| Formula | Space group | System | Functional | Cleavage energy Ecl [J/m^2] |
|---|---|---|---|---|
| NiSeS | R-3m, No. 166 | two-dimensional (2D) nanosheet, 1-layer-thick film | rVV10 | 0.6 |
| HfSn3S4Se4 | Cm, No. 8 | two-dimensional (2D) nanosheet, 1-layer-thick film | rVV10 | 0.4 |
| SbSeO | C2 | sheet, 1 layer | r2SCAN+D3(BJ) | 0.4 |
| Pt4S3Se3Te2 | Cm, No. 8 | two-dimensional (2D) nanosheet, 1-layer-thick film | rVV10 | 0.6 |
| Hf5S5Se3Te2 | Cm, No. 8 | two-dimensional (2D) nanosheet, thickness of 2 layers | r2SCAN+D3(BJ) | 0.3 |
| LaHCl2 | R3m, No. 160 | two-dimensional (2D) nanosheet, thickness of 2 layers | r2SCAN+D3(BJ)-ATM+SOC | 0.2 |
| Mo2S3Te | C2/m, No. 12 | two-dimensional (2D) nanosheet, thickness of 2 layers | r2SCAN+D3(BJ) | 0.5 |
| GeSbSe | C2/m, No. 12 | two-dimensional (2D) nanosheet, thickness of 2 layers | HSE06+D3 | 0.3 |
| NiSe2 | P-3m1, No. 164 | two-dimensional (2D) nanosheet, thickness of 2 layers | optB86b-vdW | 0.7 |
| GeI2 | R-3m, No. 166 | two-dimensional (2D) nanosheet, thickness of 2 layers | rVV10 | 0.3 |
| 12H polytype of CdI2 | P-3m1, No. 164 | two-dimensional (2D) nanosheet, thickness of 3 layers | DFT-LDA | 0.2 |
| ZrWMoS6 | Cm | sheet, 1 layer | r2SCAN+rVV10 | 0.4 |